First-principles data

[r²SCAN] Ga₂MgN₄Si (I4̄2m): heat of formation = -0.97 eV atom⁻¹
[HSE] Bi₃In₅S₁₂ (P1̄): heat of formation = -0.54 eV atom⁻¹
[GGA-PBEsol] Cl₃CuMn (R3̄): heat of formation = -0.79 eV atom⁻¹
[r²SCAN] CuHf3N2 (P63/mmc): heat of formation = -1.23 eV atom⁻¹
[r²SCAN] BaGe₄Ir₄La (P4/mmm): heat of formation = -0.76 eV atom⁻¹
[r2SCAN+rVV10] Ge₄La₅ (Pnma): heat of formation = -0.96 eV atom⁻¹
[r²SCAN] Al₂S₂Se₂Zn (C2): heat of formation = -1.09 eV atom⁻¹
[r²SCAN] LaCuOTe (lanthanum copper oxytelluride) (P2₁/m), no spin: heat of formation = -2.08 eV atom⁻¹
[r²SCAN] MoSi₂Zr₂ (P4/mbm): heat of formation = -0.84 eV atom⁻¹
[r²SCAN] AgGdSe₂ (R3̄m): heat of formation = -1.37 eV atom⁻¹
[r²SCAN] Mg8IrPd40Sb7 (I4/mmm): heat of formation = -0.43 eV atom⁻¹
[r²SCAN] CaPdSb (Pnma): heat of formation = -1.01 eV atom⁻¹
[r2SCAN+rVV10] Cu₂MgSiTe₄ (I4̄2m): heat of formation = -0.32 eV atom⁻¹
[r²SCAN] As₃Ca₂Pd₄ (P6̄2m): heat of formation = -0.85 eV atom⁻¹
[r2SCAN+rVV10] Ag₃P₆Si₃Sn₂ (I4̄3m): heat of formation = -0.17 eV atom⁻¹
[r²SCAN] Au₅InPr₃ (Amm2): heat of formation = -0.83 eV atom⁻¹
[r2SCAN+U+rVV10] Ba₁₆CaI₄₈Mn₇ (P1̄): heat of formation = -1.72 eV atom⁻¹
[HSE06+D3] HfSe₃₆W₁₇ (P6̄m2): heat of formation = -0.65 eV atom⁻¹
[HSEsol] Cd₈GeSb₁₅Si₈ (C2): heat of formation = 0.05 eV atom⁻¹
[r²SCAN] TaSb₂ (tantalum diantimonide) (C2/m): heat of formation = -0.17 eV atom⁻¹
[revTPSS] MnNi5 (Cmmm): heat of formation = -0.08 eV atom⁻¹
[r2SCANh] CuAu-ordered GaInSb₂ (P4̄m2): heat of formation = -0.26 eV atom⁻¹
[r2SCAN+rVV10] HgMg₂Se₃ (Cc): heat of formation = -1.04 eV atom⁻¹
[r²SCAN] Hf3AlB8 (P6/mmm): heat of formation = -0.77 eV atom⁻¹
[vdW-DF3-opt2] Bi₂S₃Sb₂ (R3̄m): heat of formation = -0.28 eV atom⁻¹
[r²SCAN] GePdSc (P6̄2m): heat of formation = -0.97 eV atom⁻¹
[r2SCAN+rVV10] HgPbSr (P6₃mc): heat of formation = -0.60 eV atom⁻¹
[rev-vdW-DF2] AsCdI (Cmcm): heat of formation = -0.25 eV atom⁻¹
[r²SCAN] DyMg5Sb4 (P-3m1): heat of formation = -0.62 eV atom⁻¹
[r²SCAN] NiTe₂V (P3̄m1), no spin: heat of formation = -0.10 eV atom⁻¹
[r²SCAN] YAuO2 (R-3m): heat of formation = -2.44 eV atom⁻¹
[r2SCAN+rVV10] Ga₅P₃Te₃ (Pmm2): heat of formation = -0.41 eV atom⁻¹